First-principles data

unimolecular rate theory on PBE0-D3(BJ) gives gaseous Al(N(CH3)2)2(CH3) (10 Pa in 100 Pa of N2) (remark: the same calculation in ωB97M-V missed its lab check on main-group rates) a log10 of the summed rate of all one-step unimolecular decomposition pathways in s⁻¹ at 100 °C of -10.9, a log10 of the summed rate of all one-step unimolecular decomposition pathways in s⁻¹ at 200 °C of -5.9, a log10 of the summed rate of all one-step unimolecular decomposition pathways in s⁻¹ at 300 °C of -2.5, a log10 of the summed rate of all one-step unimolecular decomposition pathways in s⁻¹ at 400 °C of -0.2 and a temperature where the summed rate of all one-step unimolecular decomposition channels equals 0.01 s⁻¹ of 320 °C.
unimolecular rate theory on ωB97M-V//PBE0-D3(BJ) predicts that gaseous Zn(C2H5)Cl (10 Pa in 100 Pa of N2) (remark: this method missed its lab check on main-group rates) has a log10 of the summed rate of all one-step unimolecular decomposition pathways in s⁻¹ at 100 °C of -18.0, a log10 of the summed rate of all one-step unimolecular decomposition pathways in s⁻¹ at 200 °C of -11.4, a log10 of the summed rate of all one-step unimolecular decomposition pathways in s⁻¹ at 300 °C of -7.1, a log10 of the summed rate of all one-step unimolecular decomposition pathways in s⁻¹ at 400 °C of -4.0 and a temperature where the summed rate of all one-step unimolecular decomposition channels equals 0.01 s⁻¹ of 485 °C.